Computed values

the (22-49)[1-100] symmetric tilt grain boundary in hcp Ru; DFT-PBEsol (remark: not checked against measurements); work of separation: 5.11 J/m²
Σ25 (430)[001] symmetric tilt grain boundary in rock-salt MgO; DFT-r2SCAN (remark: not checked against measurements; the work of separation may be too high; may not be converged; may depend on the cell's size); work of separation: 1.72 J/m²
interface between fcc Cu(111) and hcp Ru(0001) with 6.8 interfacial chlorine atoms per nm², written bottom/top, 13:12 surface unit cells matched, mismatch strain up to 1.4%, each crystal twisted by 16° from the previous one (close-packed rows); RPBE (remark: the same calculation in r2SCAN missed its lab check; an idealized interface; a small or negative work is unsure); work of separation (at the weakest cut): 0.14 J/m²
Σ55 (756)[11-2] symmetric tilt grain boundary in fcc Al; RPBE (remark: not checked against measurements); work of separation: 1.20 J/m²
Ir2Si-terminated MnP-type IrSi(101) / 2.4 O atoms per nm² / Ir2Si-terminated MnP-type IrSi(101) junction, stacking from bottom to top, close-packed rows parallel, leads aligned; DFT-r2SCAN (remark: this method missed its lab check; an idealized interface; the parted faces rebuild); work of separation (at the weakest cut): 3.33 J/m²
Cu-Cu contact between fcc (111) faces with interfacial C at 3 at/nm², stacking from bottom to top, close-packed rows parallel, leads aligned; RPBE (remark: the same calculation in r2SCAN missed its lab check; an idealized interface); work of separation (at the weakest cut): 1.94 J/m²
(50-52) twin boundary of TaN in its WC-type structure; DFT-PBEsol (remark: not checked against measurements; a lower structure may exist); work of separation: 3.54 J/m²
(221) twin boundary of NiSi in its MnP-type structure; RPBE (remark: not checked against measurements; a lower structure may exist; the cut leaves faces that lie above the crystal's plain ones); work of separation: 2.27 J/m²
Σ11 (113)[1-10] symmetric tilt grain boundary in rock-salt ZrN; DFT-r2SCAN (remark: not checked against measurements); work of separation: 2.57 J/m²
the Σ29 (423)[11-2] symmetric tilt grain boundary in diamond-cubic C; DFT-r2SCAN (remark: not checked against measurements; may not be converged); work of separation: 7.92 J/m²
the Σ3 (11-1)/(-1-15)[1-10] asymmetric tilt grain boundary in CsCl-type RuAl; DFT-PBEsol (remark: not checked against measurements); work of separation: 4.64 J/m²
[11-2] symmetric tilt GB Σ25(534) of body-centred cubic Fe; DFT-r2SCAN (remark: not checked against measurements; r2SCAN probably overstates its magnetism); work of separation: 4.12 J/m²
(20-23)[1-210] symmetric tilt grain boundary in AlB2-type TiB2; DFT-PBEsol (remark: not checked against measurements; the cut leaves faces that lie above the crystal's plain ones); work of separation: 5.45 J/m²
(30-31) twin interface in WC with the WC-type structure; DFT-PBEsol (remark: not checked against measurements); work of separation: 4.92 J/m²
Σ5 (210)[001] symmetric tilt grain boundary in rutile TiO2; DFT-HSE06 (remark: not checked against measurements; may depend on the cell's size; a lower structure may exist); work of separation: 0.93 J/m²
Σ67 (337)[1-10] symmetric tilt grain boundary in rock-salt TiC; DFT-r2SCAN (remark: not checked against measurements); work of separation: 4.30 J/m²
MnP-type PtSi(010) / 3 O atoms nm⁻² / MnP-type PtSi(010), stacking from bottom to top, close-packed rows parallel; RPBE (remark: the same calculation in r2SCAN missed its lab check; an idealized interface; the parted faces rebuild; a lower structure may exist); work of separation (at the weakest cut): 1.78 J/m²
(50-51) twin boundary of MoP in its WC-type structure; RPBE (remark: not checked against measurements; a lower structure may exist; may depend on the cell's size); work of separation: 2.59 J/m²
the Mo-terminated A15 Mo3Al(001) / 8.2 Cl atoms per nm² / AlMo2-terminated A15 Mo3Al(001) junction, listed from the bottom up, close-packed rows parallel; DFT-r2SCAN (remark: this method missed its lab check; an idealized interface; it has moments that may be an artifact; a lower structure may exist); work of separation (at the weakest cut): 1.58 J/m²
Σ9 (110)/(-7-78)[1-10] asymmetric tilt grain boundary in bcc Mo; DFT-r2SCAN (remark: not checked against measurements); work of separation: 4.00 J/m²
Os₂Al₃-type Ru₂Al₃(110) / 8 Cl atoms nm⁻² / Os₂Al₃-type Ru₂Al₃(110), stacking from bottom to top, close-packed rows parallel; DFT-r2SCAN (remark: this method missed its lab check; an idealized interface); work of separation (at the weakest cut): 0.26 J/m²
the Σ9 (11 11 -1)/(-1-11)[1-10] asymmetric tilt grain boundary in fcc Rh; RPBE (remark: not checked against measurements); work of separation: 2.79 J/m²
Σ51 (551)[1-10] symmetric tilt grain boundary in rock-salt TaC; DFT-PBEsol (remark: not checked against measurements); work of separation: 5.47 J/m²
the L12 Al3Sc(111) / 3.5 N atoms per nm² / L12 Al3Sc(111) junction, listed from the bottom up, close-packed rows parallel, the two leads twinned; DFT-PBEsol (remark: the same calculation in r2SCAN missed its lab check; an idealized interface); work of separation (at the weakest cut): 2.64 J/m²